Relaxed structures from a DFT study of interstitial Ar at the Frank partial of interstitial type in Si (Fd-3m)

They can include metastable forms and reference structures, such as a clean host or a free molecule. Learned potentials proposed many of the starting structures, and made any amorphous part.

The defect in the dipole's cell (ArSi624), relaxed in r2SCAN:
625
Lattice="20.0514 -20.3168 -0.0005 20.2121 20.3168 -0.0013 0 0 15.3992" pbc="T T T"
Si 25.353 -12.407 0.02
Si 18.637 -9.772 0.017
Si 14.143 -9.12 0.002
Si 20.882 -9.037 0.038
Si 14.149 -6.74 0.041
Si 25.536 6.86 0.024
Si 18.802 9.022 0.037
Si 21.047 9.781 0.014
Si 14.34 12.387 0.022
Si 25.368 -10.068 0.058
Si 27.655 -9.549 0.105
Si 27.653 -7.174 0.123
Si 20.901 -6.693 0.078
Si 29.927 -6.621 0.135
Si 23.173 -6.034 0.098
Si 16.382 -5.884 0.066
Si 23.198 -3.676 0.13
Si 16.393 -3.509 0.117
Si 11.804 -2.804 0.119
Si 18.67 -2.735 0.127
Si 21.041 2.756 0.124
Si 16.458 3.602 0.138
Si 23.311 3.556 0.111
Si 27.736 4.263 0.087
Si 23.323 5.941 0.059
Si 16.501 5.977 0.098
Si 9.78 6.549 0.132
Si 18.778 6.671 0.076
Si 12.046 7.125 0.119
Si 12.045 9.502 0.103
Si 14.326 10.044 0.059
Si 29.948 -4.242 0.184
Si 25.489 -3.02 0.166
Si 18.72 -0.363 0.19
Si 20.996 0.382 0.189
Ar 28.205 1.605 0.181
Si 14.171 2.89 0.166
Si 9.758 4.156 0.176
Si 25.403 -0.617 0.258
Si 14.18 0.472 0.279
Si 11.918 -0.293 0.426
Si 27.654 -1.089 0.538
Si 8.294 -1.328 1.472
Si 31.355 1.331 1.47
Si 6.006 -1.128 1.595
Si 33.644 1.139 1.611
Si 35.837 -1.95 1.744
Si 33.726 -1.125 1.669
Si 5.946 1.132 1.652
Si 3.834 1.957 1.738
Si 37.796 1.978 1.735
Si 22.078 18.359 1.732
Si 19.732 -19.145 1.752
Si 17.55 -15.997 1.836
Si 6.383 -4.747 1.841
Si 8.504 -3.621 1.84
Si 31.157 3.656 1.814
Si 33.287 4.787 1.829
Si 22.124 16.02 1.835
Si 19.93 19.162 1.751
Si 24.113 -16.062 1.869
Si 19.745 -15.209 1.854
Si 26.44 -13.261 1.945
Si 13.082 -13.194 1.865
Si 19.745 -12.88 1.897
Si 15.265 -12.227 1.889
Si 21.98 -12.158 1.92
Si 15.274 -9.867 1.926
Si 10.817 -9.533 1.892
Si 17.502 -9.018 1.947
Si 10.86 -7.163 1.889
Si 33.336 -4.754 1.906
Si 35.625 -4.252 1.872
Si 6.358 4.734 1.899
Si 28.85 7.292 1.888
Si 22.195 9.047 1.944
Si 28.889 9.656 1.898
Si 24.415 9.926 1.927
Si 17.706 12.153 1.919
Si 24.426 12.278 1.886
Si 19.938 12.889 1.896
Si 13.257 13.238 1.95
Si 26.612 13.247 1.865
Si 19.933 15.221 1.854
Si 28.743 -10.462 2.034
Si 22 -9.827 1.961
Si 24.276 -9.213 1.987
Si 31.012 -7.538 2.048
Si 24.293 -6.857 2.023
Si 17.52 -6.655 1.989
Si 12.985 -6.014 1.971
Si 19.782 -5.887 2.007
Si 12.973 -3.582 2.035
Si 19.818 -3.521 2.048
Si 15.235 -2.732 2.049
Si 24.475 2.763 2.029
Si 19.89 3.533 2.046
Si 19.92 5.898 2.005
Si 13.114 6.196 2.047
Si 26.693 6.188 1.982
Si 22.178 6.685 1.986
Si 15.393 6.82 2.021
Si 8.695 7.479 2.043
Si 15.415 9.182 1.986
Si 17.688 9.817 1.96
Si 10.962 10.409 2.034
Si 26.577 -6.266 2.061
Si 26.612 -3.87 2.097
Si 22.107 -2.8 2.061
Si 22.14 -0.413 2.116
Si 17.579 0.422 2.122
Si 17.603 2.798 2.066
Si 10.794 3.151 2.136
Si 13.075 3.792 2.082
Si 26.668 3.777 2.117
Si 28.914 -3.341 2.203
Si 15.312 -0.339 2.176
Si 24.414 0.344 2.169
Si 10.878 0.717 2.427
Si 28.87 -0.974 2.579
Si 8.823 -0.061 3.334
Si 30.87 0.057 3.354
Si 5.026 -1.914 3.542
Si 32.543 -1.604 3.597
Si 2.871 -1.149 3.646
Si 36.787 1.171 3.649
Si 7.146 1.599 3.572
Si 34.63 1.94 3.552
Si 20.745 -18.342 3.681
Si 36.832 -1.143 3.668
Si 2.833 1.161 3.663
Si 34.494 4.234 3.746
Si 18.919 18.358 3.681
Si 20.822 -16.002 3.775
Si 23.04 -15.268 3.798
Si 16.454 -15.228 3.764
Si 23.073 -12.957 3.842
Si 16.428 -12.905 3.809
Si 18.641 -12.101 3.827
Si 11.958 -10.214 3.814
Si 7.571 -7.666 3.801
Si 9.709 -6.516 3.805
Si 5.178 -4.201 3.756
Si 9.728 -4.131 3.79
Si 32.254 -3.896 3.828
Si 7.444 3.88 3.82
Si 29.966 4.189 3.776
Si 29.989 6.586 3.792
Si 32.125 7.738 3.792
Si 27.737 10.294 3.824
Si 21.049 12.121 3.825
Si 23.257 12.941 3.809
Si 16.616 12.955 3.842
Si 16.643 15.269 3.8
Si 23.22 15.26 3.766
Si 18.855 16.016 3.775
Si 25.354 -12.408 3.872
Si 25.37 -10.069 3.911
Si 18.647 -9.761 3.868
Si 14.119 -9.155 3.853
Si 20.896 -9.018 3.889
Si 14.137 -6.764 3.892
Si 20.922 -6.667 3.929
Si 23.201 -5.986 3.949
Si 16.372 -5.896 3.917
Si 27.911 2.837 3.941
Si 23.336 5.929 3.911
Si 16.501 5.976 3.949
Si 18.778 6.67 3.927
Si 25.543 6.879 3.917
Si 18.801 9.021 3.887
Si 25.567 9.253 3.869
Si 21.046 9.78 3.866
Si 14.326 10.043 3.91
Si 14.341 12.386 3.875
Si 27.658 -9.553 3.959
Si 27.66 -7.179 3.98
Si 29.939 -6.647 4.01
Si 23.245 -3.61 3.986
Si 16.387 -3.517 3.967
Si 25.532 -2.914 4.017
Si 11.803 -2.803 3.971
Si 18.666 -2.74 3.977
Si 18.72 -0.367 4.038
Si 20.998 0.376 4.035
Si 21.046 2.752 3.973
Si 14.172 2.888 4.016
Si 23.324 3.537 3.958
Si 16.458 3.601 3.988
Si 9.758 4.155 4.027
Si 9.78 6.549 3.983
Si 12.046 7.124 3.97
Si 12.045 9.501 3.957
Si 29.966 -4.282 4.08
Si 25.529 -0.487 4.122
Si 14.18 0.47 4.128
Si 11.918 -0.293 4.276
Si 27.791 0.262 4.273
Si 8.293 -1.327 5.322
Si 31.38 1.349 5.336
Si 6.005 -1.126 5.444
Si 33.737 -1.118 5.523
Si 5.944 1.133 5.502
Si 33.667 1.146 5.463
Si 19.729 -19.142 5.602
Si 35.844 -1.95 5.599
Si 3.832 1.958 5.59
Si 37.793 1.981 5.585
Si 22.075 18.365 5.581
Si 19.926 19.165 5.602
Si 24.113 -16.062 5.72
Si 17.548 -15.994 5.684
Si 19.745 -15.205 5.703
Si 13.077 -13.201 5.714
Si 19.75 -12.874 5.747
Si 15.261 -12.227 5.736
Si 10.81 -9.56 5.739
Si 10.857 -7.181 5.736
Si 6.381 -4.744 5.693
Si 35.628 -4.252 5.724
Si 8.502 -3.619 5.691
Si 31.181 3.654 5.68
Si 6.358 4.734 5.749
Si 33.298 4.788 5.684
Si 28.84 7.23 5.73
Si 28.887 9.611 5.736
Si 24.421 12.284 5.744
Si 19.936 12.891 5.745
Si 26.608 13.251 5.718
Si 19.932 15.222 5.703
Si 22.121 16.027 5.681
Si 26.441 -13.261 5.795
Si 21.986 -12.15 5.769
Si 15.273 -9.87 5.774
Si 22.009 -9.815 5.811
Si 24.286 -9.194 5.835
Si 17.502 -9.018 5.796
Si 17.521 -6.656 5.837
Si 12.98 -6.024 5.82
Si 33.337 -4.745 5.754
Si 26.72 6.065 5.803
Si 22.181 6.676 5.832
Si 22.195 9.042 5.794
Si 15.414 9.181 5.836
Si 17.686 9.817 5.809
Si 24.41 9.934 5.786
Si 17.706 12.153 5.769
Si 13.257 13.244 5.8
Si 28.745 -10.464 5.886
Si 31.016 -7.547 5.914
Si 24.31 -6.831 5.87
Si 26.593 -6.222 5.899
Si 19.784 -5.885 5.856
Si 26.63 -3.813 5.934
Si 12.971 -3.589 5.885
Si 19.818 -3.521 5.897
Si 22.106 -2.794 5.914
Si 15.233 -2.736 5.899
Si 24.478 2.747 5.888
Si 17.604 2.796 5.915
Si 19.892 3.53 5.895
Si 26.735 3.612 5.866
Si 13.075 3.789 5.931
Si 19.921 5.895 5.854
Si 13.114 6.191 5.896
Si 15.392 6.818 5.87
Si 8.696 7.478 5.894
Si 10.965 10.402 5.894
Si 28.91 -3.182 5.988
Si 22.134 -0.415 5.969
Si 15.311 -0.342 6.025
Si 24.402 0.346 6.016
Si 17.579 0.42 5.971
Si 10.794 3.15 5.985
Si 28.819 -0.729 6.288
Si 10.878 0.717 6.276
Si 8.822 -0.06 7.183
Si 30.858 0.076 7.202
Si 5.025 -1.908 7.392
Si 32.531 -1.59 7.439
Si 7.145 1.599 7.421
Si 34.638 1.939 7.412
Si 20.74 -18.34 7.533
Si 2.868 -1.148 7.497
Si 36.834 -1.142 7.523
Si 2.829 1.162 7.514
Si 36.793 1.172 7.503
Si 18.92 18.358 7.535
Si 20.823 -16 7.624
Si 23.041 -15.265 7.646
Si 16.457 -15.226 7.616
Si 9.708 -6.526 7.65
Si 5.173 -4.194 7.605
Si 9.727 -4.137 7.637
Si 29.961 4.176 7.63
Si 34.5 4.233 7.603
Si 29.985 6.57 7.647
Si 32.121 7.73 7.642
Si 27.784 12.634 7.641
Si 16.648 15.268 7.649
Si 23.213 15.275 7.614
Si 18.858 16.016 7.625
Si 23.076 -12.953 7.69
Si 16.426 -12.904 7.657
Si 25.357 -12.401 7.72
Si 18.64 -12.1 7.675
Si 11.956 -10.221 7.664
Si 18.649 -9.759 7.717
Si 14.117 -9.159 7.701
Si 20.898 -9.014 7.738
Si 14.137 -6.767 7.741
Si 32.25 -3.881 7.672
Si 7.443 3.879 7.67
Si 25.568 6.8 7.729
Si 18.798 9.021 7.736
Si 25.58 9.2 7.695
Si 21.042 9.78 7.712
Si 27.74 10.269 7.66
Si 21.046 12.122 7.673
Si 14.343 12.387 7.723
Si 16.618 12.954 7.692
Si 23.246 12.961 7.652
Si 25.374 -10.059 7.758
Si 27.661 -9.538 7.803
Si 27.659 -7.156 7.82
Si 20.925 -6.663 7.777
Si 29.924 -6.581 7.834
Si 23.205 -5.979 7.798
Si 16.372 -5.898 7.766
Si 23.249 -3.602 7.837
Si 16.387 -3.518 7.816
Si 11.802 -2.807 7.819
Si 18.666 -2.74 7.826
Si 21.047 2.749 7.823
Si 27.894 2.833 7.818
Si 23.326 3.533 7.811
Si 16.457 3.599 7.837
Si 23.335 5.918 7.759
Si 16.499 5.974 7.797
Si 9.78 6.545 7.833
Si 18.775 6.669 7.774
Si 12.048 7.115 7.82
Si 12.05 9.487 7.805
Si 14.328 10.043 7.759
Si 29.94 -4.178 7.881
Si 25.537 -2.897 7.866
Si 18.718 -0.368 7.889
Si 20.995 0.375 7.887
Si 14.171 2.887 7.866
Si 9.758 4.153 7.877
Si 25.524 -0.471 7.975
Si 14.179 0.469 7.978
Si 11.917 -0.295 8.125
Si 27.78 0.298 8.139
Si 8.294 -1.327 9.169
Si 31.37 1.353 9.194
Si 6.006 -1.126 9.295
Si 33.658 1.148 9.316
Si 35.83 -1.947 9.446
Si 33.718 -1.116 9.376
Si 5.945 1.133 9.352
Si 3.833 1.958 9.438
Si 37.79 1.981 9.442
Si 22.077 18.364 9.434
Si 19.727 -19.142 9.456
Si 17.552 -15.993 9.535
Si 6.381 -4.743 9.535
Si 8.502 -3.619 9.536
Si 31.182 3.658 9.533
Si 33.3 4.79 9.538
Si 22.121 16.027 9.537
Si 19.929 19.165 9.454
Si 24.112 -16.062 9.569
Si 19.748 -15.204 9.553
Si 26.441 -13.26 9.643
Si 13.078 -13.199 9.563
Si 19.752 -12.874 9.595
Si 15.262 -12.226 9.585
Si 21.986 -12.149 9.617
Si 15.274 -9.869 9.623
Si 10.811 -9.558 9.587
Si 17.502 -9.017 9.644
Si 10.857 -7.18 9.584
Si 33.338 -4.743 9.595
Si 35.628 -4.25 9.568
Si 6.358 4.734 9.598
Si 28.84 7.233 9.582
Si 22.193 9.045 9.637
Si 28.887 9.614 9.583
Si 24.405 9.941 9.594
Si 17.707 12.153 9.62
Si 24.419 12.29 9.568
Si 19.937 12.89 9.595
Si 13.257 13.246 9.644
Si 26.608 13.252 9.555
Si 19.932 15.222 9.555
Si 28.744 -10.461 9.729
Si 22.01 -9.815 9.659
Si 24.286 -9.193 9.684
Si 31.013 -7.54 9.726
Si 24.309 -6.83 9.72
Si 17.521 -6.656 9.686
Si 26.591 -6.22 9.747
Si 12.98 -6.024 9.668
Si 19.784 -5.885 9.705
Si 12.97 -3.589 9.733
Si 19.818 -3.521 9.747
Si 15.232 -2.735 9.747
Si 24.477 2.749 9.749
Si 19.891 3.531 9.743
Si 26.734 3.616 9.746
Si 19.918 5.896 9.7
Si 26.72 6.07 9.663
Si 13.114 6.191 9.749
Si 22.176 6.679 9.675
Si 15.392 6.818 9.72
Si 8.695 7.48 9.741
Si 15.415 9.181 9.685
Si 17.687 9.817 9.659
Si 10.963 10.407 9.723
Si 26.628 -3.811 9.782
Si 28.907 -3.173 9.841
Si 22.107 -2.793 9.765
Si 22.131 -0.415 9.822
Si 17.577 0.42 9.821
Si 17.603 2.796 9.764
Si 10.794 3.15 9.835
Si 13.075 3.788 9.783
Si 15.31 -0.342 9.875
Si 24.397 0.348 9.872
Si 10.879 0.716 10.126
Si 28.807 -0.721 10.157
Si 8.823 -0.062 11.033
Si 30.847 0.086 11.066
Si 5.028 -1.914 11.242
Si 32.513 -1.593 11.294
Si 2.873 -1.15 11.348
Si 7.147 1.599 11.271
Si 34.619 1.94 11.271
Si 20.745 -18.342 11.383
Si 36.83 -1.143 11.368
Si 2.833 1.161 11.364
Si 36.778 1.171 11.356
Si 18.917 18.358 11.382
Si 20.822 -16.002 11.474
Si 23.04 -15.268 11.496
Si 16.46 -15.226 11.465
Si 23.073 -12.957 11.54
Si 16.431 -12.903 11.504
Si 18.643 -12.1 11.523
Si 11.958 -10.212 11.513
Si 14.12 -9.154 11.55
Si 7.57 -7.663 11.485
Si 9.709 -6.514 11.495
Si 5.178 -4.202 11.454
Si 9.728 -4.13 11.484
Si 32.257 -3.892 11.516
Si 7.444 3.88 11.52
Si 29.966 4.194 11.48
Si 34.502 4.236 11.455
Si 29.991 6.59 11.5
Si 25.529 6.9 11.523
Si 32.127 7.741 11.491
Si 25.561 9.267 11.514
Si 27.737 10.297 11.497
Si 21.05 12.121 11.522
Si 23.257 12.942 11.5
Si 16.615 12.955 11.541
Si 16.641 15.27 11.499
Si 23.221 15.261 11.463
Si 18.854 16.015 11.475
Si 25.354 -12.407 11.568
Si 25.37 -10.068 11.605
Si 18.649 -9.76 11.565
Si 20.897 -9.017 11.587
Si 14.137 -6.763 11.589
Si 20.922 -6.666 11.626
Si 23.201 -5.986 11.648
Si 16.372 -5.896 11.614
Si 23.329 5.935 11.603
Si 16.5 5.976 11.647
Si 18.777 6.67 11.623
Si 18.801 9.021 11.586
Si 21.046 9.781 11.561
Si 14.326 10.044 11.607
Si 14.34 12.386 11.569
Si 27.656 -9.55 11.65
Si 27.655 -7.174 11.663
Si 29.93 -6.635 11.657
Si 29.961 -4.265 11.677
Si 23.244 -3.61 11.688
Si 16.386 -3.517 11.665
Si 25.533 -2.915 11.72
Si 11.803 -2.803 11.667
Si 18.663 -2.74 11.674
Si 18.716 -0.367 11.738
Si 20.991 0.378 11.738
Si 21.043 2.754 11.673
Si 27.904 2.846 11.7
Si 14.171 2.888 11.716
Si 23.32 3.545 11.66
Si 16.458 3.601 11.686
Si 9.758 4.155 11.725
Si 9.78 6.549 11.681
Si 12.046 7.125 11.668
Si 12.045 9.503 11.65
Si 25.513 -0.489 11.824
Si 14.18 0.47 11.828
Si 11.918 -0.293 11.975
Si 27.764 0.257 12.031
Si 8.295 -1.328 13.02
Si 6.007 -1.128 13.144
Si 31.334 1.347 13.08
Si 33.718 -1.12 13.22
Si 5.947 1.132 13.202
Si 33.631 1.145 13.174
Si 19.73 -19.145 13.302
Si 35.831 -1.947 13.293
Si 3.835 1.957 13.289
Si 37.793 1.978 13.287
Si 22.078 18.359 13.281
Si 19.93 19.162 13.301
Si 24.113 -16.062 13.419
Si 17.55 -15.997 13.386
Si 19.745 -15.208 13.404
Si 13.089 -13.186 13.409
Si 19.746 -12.878 13.446
Si 15.271 -12.222 13.431
Si 10.815 -9.534 13.433
Si 10.858 -7.163 13.431
Si 33.332 -4.753 13.447
Si 6.383 -4.747 13.388
Si 35.622 -4.25 13.42
Si 8.504 -3.621 13.388
Si 31.178 3.679 13.386
Si 6.359 4.734 13.448
Si 33.304 4.799 13.387
Si 26.67 6.219 13.449
Si 28.844 7.293 13.42
Si 28.886 9.656 13.422
Si 24.425 12.28 13.43
Si 19.938 12.889 13.445
Si 26.613 13.247 13.41
Si 19.933 15.22 13.403
Si 22.125 16.02 13.384
Si 26.44 -13.26 13.493
Si 21.982 -12.156 13.467
Si 15.277 -9.863 13.471
Si 22.003 -9.824 13.509
Si 24.28 -9.208 13.532
Si 17.504 -9.016 13.493
Si 17.521 -6.654 13.535
Si 12.984 -6.014 13.517
Si 26.653 3.828 13.468
Si 22.177 6.686 13.525
Si 22.195 9.048 13.489
Si 15.415 9.182 13.534
Si 17.688 9.817 13.508
Si 24.415 9.928 13.459
Si 17.707 12.153 13.468
Si 13.255 13.239 13.493
Si 28.742 -10.461 13.581
Si 31.008 -7.533 13.586
Si 24.299 -6.85 13.567
Si 26.584 -6.251 13.593
Si 19.783 -5.886 13.554
Si 26.634 -3.855 13.62
Si 12.972 -3.583 13.583
Si 19.815 -3.52 13.594
Si 28.951 -3.326 13.625
Si 22.102 -2.797 13.613
Si 15.235 -2.732 13.598
Si 17.602 2.798 13.614
Si 24.473 2.777 13.601
Si 19.889 3.533 13.594
Si 13.075 3.792 13.631
Si 19.919 5.898 13.551
Si 13.114 6.196 13.596
Si 15.393 6.82 13.569
Si 8.695 7.48 13.591
Si 10.961 10.413 13.58
Si 22.13 -0.411 13.671
Si 15.311 -0.339 13.726
Si 17.578 0.422 13.672
Si 24.398 0.353 13.711
Si 10.794 3.151 13.685
Si 28.854 -0.967 13.937
Si 10.879 0.717 13.976
Si 8.824 -0.062 14.883
Si 30.83 -0.006 14.907
Si 5.028 -1.915 15.092
Si 32.533 -1.625 15.141
Si 7.148 1.598 15.121
Si 34.629 1.936 15.111
Si 20.746 -18.343 15.23
Si 2.872 -1.152 15.197
Si 36.832 -1.145 15.216
Si 2.833 1.159 15.212
Si 36.786 1.169 15.201
Si 18.919 18.356 15.23
Si 20.822 -16.003 15.324
Si 23.04 -15.268 15.346
Si 16.454 -15.231 15.316
Si 7.572 -7.672 15.343
Si 5.178 -4.202 15.305
Si 9.728 -4.132 15.337
Si 34.498 4.229 15.303
Si 30.074 4.468 15.319
Si 30.07 6.785 15.344
Si 32.194 7.841 15.338
Si 16.642 15.269 15.348
Si 23.221 15.26 15.314
Si 18.856 16.014 15.324
Si 23.072 -12.957 15.39
Si 16.422 -12.91 15.357
Si 18.634 -12.11 15.375
Si 11.986 -10.142 15.363
Si 9.71 -6.519 15.35
Si 32.251 -3.912 15.375
Si 7.444 3.88 15.37
Si 25.566 9.24 15.395
Si 27.741 10.285 15.362
Si 21.05 12.121 15.373
Si 23.258 12.942 15.354
Si 16.616 12.955 15.391
